Task: estimate the r2SCAN+rVV10 result for NaBiO2 (C2/c).
Answer: net magnetic moment μ 0.00 μ_B/atom

Q: What does DFT (r2SCAN) give for Al2BP3O12 (C2)?
A: The net magnetic moment μ is 0.00 μ_B/atom.

Q: What does DFT (r2SCAN) give for the zinc aluminum molybdenum oxide Zn4Al4Mo3O16 (P63mc)?
A: The calculated Kane parameter Ep for the transition across the lowest direct bandgap is 0.00 eV.

Task: estimate the DFT (r2SCAN) result for ThGeTe (I4/mmm).
Answer: formation energy -1.14 eV/atom

Q: What does DFT (r2SCAN) give for the sodium calcium nickel germanide Na3CaNiGe (P4/nmm)?
A: The formation energy is -0.27 eV/atom.

Q: What does DFT (r2SCAN) give for iron diantimonide (FeSb2) (Pnnm) (without spin polarization)?
A: The volumetric mass density is 8.36 g/cm3 and the energy of cohesion is 3.12 eV/atom.
Measurements on FeSb2 (seinajokite, marcasite type, Pnnm) find a density of 8.27 g/cm³.

Task: estimate the DFT (r2SCAN) result for PdAsSe (P213).
Answer: α_sol (flat surface) 48 %, visible light transmittance of a film 200 nm thick 0.0 %, reflectivity at 633 nm 46 %, quasi-static Q_LSPR (−ε1/ε2) at 633 nm 0.00 and reflectivity difference ΔR between polarisations at λ = 633 nm 0 points

Task: estimate the G₀W₀@r2SCAN (with r2SCAN's spin-orbit coupling added) result for the strontium mercury oxide SrHg2O2 (C2/m).
Answer: calculated direct bandgap Eg,dir (G0W0 with SOC) 3.02 eV and calculated minimum direct gap minus fundamental gap from G0W0 with spin-orbit coupling 0.21 eV

Q: What does r2SCAN+rVV10 give for GdAc4S5 (I4/m)?
A: The volumetric mass density is 7.60 g/cm3, the formation energy with respect to competing phases is 35 meV per atom, the energy of cohesion is 5.80 eV/atom and the total density of states (TDOS) at EF is 0.52 per eV per atom.

Q: What does DFT (r2SCAN) give for SbBO4 (I-4)?
A: The electron band mass is 0.63 m₀.

Q: What does r2SCAN+rVV10 give for the sodium bismuth tin telluride NaBiSn2Te4 (C2/m)?
A: The cell volume per atom is 32.1 Å3/atom.

Task: estimate the r2SCAN+U, at 300 K with vibrations result for the nickel manganese oxide Ni3MnO4 (Cmmm).
Answer: r2SCAN+U volume at 300 K including vibrational effects 9.69 Å3/atom

Q: What does DFT (r2SCAN) give for NaPd2 (P6/mmm)?
A: The volumetric mass density is 7.74 g/cm3, the formation energy with respect to competing phases is 192 meV per atom, the energy of cohesion is 3.08 eV/atom and the total density of states (TDOS) at EF is 0.66 per eV per atom.

Task: estimate the hybrid DFT (HSE06) result for BeSn(BO3)F (P3).
Answer: calculated band gap Eg 4.56 eV

Q: What does a learned potential, at 300 K with vibrations, on a structure that the potential relaxed and DFT didn't give for CeLuCo4 (F-43m)?
A: The mean atomic volume at T = 300 K from a machine-learned force field with lattice vibrations is 15.13 Å3/atom.

Task: estimate the DFT (r2SCAN) result for the rhodium cadmium arsenide Rh6CdAs4 (P-6m2).
Answer: volumetric mass density 10.17 g/cm3, formation energy with respect to competing phases 14 meV per atom, energy of cohesion 4.59 eV/atom and total density of states (TDOS) at EF 0.39 per eV per atom

Task: estimate the a learned potential, at 300 K with vibrations, on a structure that the potential relaxed and DFT didn't result for Lu3Nb2C5 (R-3m).
Answer: mean atomic volume at T = 300 K from a machine-learned force field with lattice vibrations 12.98 Å3/atom

Task: estimate the r2SCAN, harmonic result for WTeO6 (R-3) (element: Te).
Answer: 1D u_rms(Te) at 298 K (r2SCAN) 0.05 angstrom

Task: estimate the DFT (LDA) result for the calcium magnesium gallium nitride Ca2MgGaN3 (Cm).
Answer: cell volume per atom 13.6 Å3/atom

Q: What does DFT (r2SCAN) give for the niobium beryllium nitride Nb2BeN (Cmcm)?
A: The formation energy is -0.74 eV/atom.

Q: What does DFT (r2SCAN) give for Li6Al2Sn intermetallic (P-3m1)?
A: The volumetric mass density is 2.33 g/cm3, the formation energy with respect to competing phases is 2 meV per atom, the energy of cohesion is 2.52 eV/atom and the total density of states (TDOS) at EF is 0.20 per eV per atom.

Q: What does hybrid DFT (HSE06) give for the gallium aluminum selenide GaAlSe2 (R3m)?
A: The calculated minimum direct energy gap is 2.22 eV.

Q: What does DFT (r2SCAN) give for the calcium nickel gallium carbide Ca2Ni2GaC (Immm)?
A: The cell volume per atom is 17.8 Å3/atom.

Task: estimate the DFT (r2SCAN) result for Na4IBr3 (Pm-3m).
Answer: formation energy -1.71 eV/atom